crystal & space group & case & experimental value & method & result \\
\hline
Ta3SBr7 & Cm, #8 & - & - & r2SCAN+rVV10 & formation energy -1.09 eV/atom \\
Ba2InO2N & Cmc2_1, #36 & - & - & r2SCAN+rVV10 & cell volume per atom 18.4 Å³/atom \\
Ni2P2O7 (nickel(II) pyrophosphate) & P-31m, #162 & gap: HSE06, wavelength: 589, thickness: 500 & - & r2SCAN+U with independent particles and HSE06's gap, at 589 nm & refractive index at 589 nm (for photon energies below the direct gap) 1.69; birefringence Δn at 589 nm for a photon energy below the direct gap 0.038 \\
Li5Ni13O18 & I4_1/amd, #141 & - & - & r2SCAN+U & formation energy -1.36 eV/atom \\
PaO & Fm-3m & no spin & PaO (fcc, Fm-3m): density 13.439 g/cm³ & r2SCAN & calculated density 13.77 g/cc; cohesive energy (E_coh) 7.16 eV/atom; electronic density of states at the Fermi level N(EF) 2.039 per eV per atom \\
TlCl2 & I4_1/a, #88 & - & - & r2SCAN & calculated band gap 2.44 eV \\
KNiSnO4 & P2/c, #13 & - & - & r2SCAN & magnetic moment 0.00 μ_B/atom \\
PbZn(OH)4 & C2, #5 & - & - & r2SCAN+rVV10 & calculated density 5.57 g/cc; decomposition energy (negative if stable) 23 meV/atom; cohesive energy (E_coh) 3.76 eV/atom \\